DFT results

Calculations on L12 NbRh3 with r2SCAN yield an interband ε2 (0.5 eV) of 11, an interband ε2 (0.75 eV) of 31, an interband ε2 (1 eV) of 51, an interband ε2 (1.25 eV) of 31, an interband ε2 (1.5 eV) of 40 and an interband ε2 (2 eV) of 41. With r2SCAN, we obtain for ScHfAl in I4mm an interband ε2 (0.5 eV) of 39, an interband ε2 (0.75 eV) of 42, an interband ε2 (1 eV) of 37, an interband ε2 (1.25 eV) of 30, an interband ε2 (1.5 eV) of 26 and an interband ε2 (2 eV) of 22. With r2SCAN, we obtain for MgZr4Se8 in C2/m an interband ε2 (0.5 eV) of 1.9, an interband ε2 (0.75 eV) of 0.71, an interband ε2 (1 eV) of 0.31, an interband ε2 (1.25 eV) of 0.12, an interband ε2 (1.5 eV) of 0.25 and an interband ε2 (2 eV) of 8.4. With r2SCAN, we obtain for NbWNi6 in Pmm2 an interband ε2 (3 eV) of 30 and an interband ε2 (5 eV) of 11. Calculations on CsCl-type LuCd with r2SCAN yield an interband ε2 (3 eV) of 10 and an interband ε2 (5 eV) of 4.5. With r²SCAN+rVV10, we obtain for IrS2 in P-1 an interband ε2 (0.5 eV) of 2.4, an interband ε2 (0.75 eV) of 4.6, an interband ε2 (1 eV) of 5.7, an interband ε2 (1.25 eV) of 4.9, an interband ε2 (1.5 eV) of 6.2 and an interband ε2 (2 eV) of 13. Calculations on ordered ScSe0.2S0.8 in Immm with r2SCAN yield an interband ε2 (3 eV) of 0.55 and an interband ε2 (5 eV) of 5.1. Calculations on TmCuPb in P6_3mc with r2SCAN yield an interband ε2 (3 eV) of 14 and an interband ε2 (5 eV) of 9.6.